DFT results

InGaZnO<sub>4</sub> with an amorphous structure, O atom (bonded to 1 In, 1 Ga and 1 Zn; 2.71 Å from the defect) at interstitial H (charge +1; as a hydroxyl; nearest metals Zn at 2.5 Å, Ga at 2.5 Å, In at 2.6 Å, Zn at 2.6 Å and In at 2.9 Å); HSE06 on r2SCAN geometries (remark: such values missed their lab check; a learned potential made the glass; includes a lasting rearrangement of the glass); oxygen-17 quadrupolar coupling C_Q: 4.61 MHz